First-principles data

Task: estimate the r2SCAN-D4//ωB97X-D3(BJ) result for the pre-reaction complex of the gas-phase insertion RhCl(PF3)2 + SiCl2 → Rh(SiCl3)(PF3)2 (multiplicity = 1) (remark: not checked against measurements).
Answer: H(298 K) − ΣH(free reactants, 298 K) -134.0 kJ mol⁻¹

Q: What does ωB97M-V//ωB97X-D3(BJ) give for an intermediate of the gas-phase insertion RuCl2(CO)3 + SiF2 → Ru(SiClF2)Cl(CO)3 (singlet, with both the old and the new bonds) (remark: not checked against measurements)?
A: The H(298 K) − ΣH(free reactants, 298 K) is -224.3 kJ mol⁻¹.

Q: What does ωB97M-V//ωB97X-D3(BJ) give for the product complex of the gas-phase abstraction Cu(iPr-amd) + NH2 → Cu(CH3CH(CH3)NC(CH3)NC(CH3)CH3) + NH3 (doublet; iPr-amd: N,N'-diisopropylacetamidinate) (remark: not checked against measurements)?
A: The H(298 K) − ΣH(free reactants, 298 K) is -213.0 kJ mol⁻¹.

Q: What does PW6B95-D3(BJ)//ωB97X-D3(BJ) give for an intermediate of the gas-phase reaction Al(CH3CH(CH3)O)(CH3)2 + Si(OH)3(Si(OH)3) → Al(CH3CH(CH3)O)(Si(OH)3)(CH3) + Si(OH)3(CH3) (singlet, whose only reacting bonds are the old Si-Si and the new Si-C; second reactant: a molecular model of an oxygen vacancy, which is an Si-Si bond; surface modeled: silica) (remark: not checked against measurements)?
A: The H(298 K) − ΣH(free reactants, 298 K) is -127.6 kJ mol⁻¹.

Task: estimate the ωB97M-V//ωB97X-D3(BJ) result for the reactant complex of the gas-phase ligand exchange Ni(acac)2 + Al(CH3)3 → Ni(acac)(CH3) + Al(acac)(CH3)2 (triplet; acac: acetylacetonate) (remark: not checked against measurements; a ground state's spin is unsure).
Answer: H(298 K) − ΣH(free reactants, 298 K) -111.6 kJ mol⁻¹

Task: estimate the PBE0-D3(BJ)//ωB97X-D3(BJ) result for the pre-reaction complex of the gas-phase insertion SiCl(CH3)3 + GeH2 → CH3Si(CH3)2GeH2Cl (multiplicity = 1) (remark: not checked against measurements).
Answer: H(298 K) − ΣH(free reactants, 298 K) -48.6 kJ mol⁻¹

Q: What does PBE0-D3(BJ)//ωB97X-D3(BJ) give for the reactant complex of the gas-phase abstraction NbH3Cp2 + CH3 → NbH2Cp2 + CH4 (S = 1/2) (remark: not checked against measurements)?
A: The H(298 K) − ΣH(free reactants, 298 K) is -6.2 kJ mol⁻¹.

Task: estimate the PW6B95-D3(BJ)//ωB97X-D3(BJ) result for the pre-reactive complex of the gas-phase protonolysis reaction WO2Cl2 + CH3CH(CH3)OH -> WO2(CH3CH(CH3)O)Cl + HCl (multiplicity = 1) (remark: not checked against measurements).
Answer: H(298 K) − ΣH(free reactants, 298 K) -56.1 kJ mol⁻¹